crystal	space group	method	remark	enthalpy of formation [eV/atom]	measured
TiMoC	R3m	optB88-vdW	doubtful: it includes the strain energy of another functional's geometry	-0.45	-
NbSiC2	R3m	r2SCAN	-	0.02	-
CsAu$_3$Se$_2$	P-3m1	r2SCAN	-	-0.54	-
c-BN	-	PBEsol	-	-1.39	formation enthalpy -266.8 kJ/mol, or -1.383 eV/atom (cubic (c-BN), 298 K, fluorine combustion calorimetry)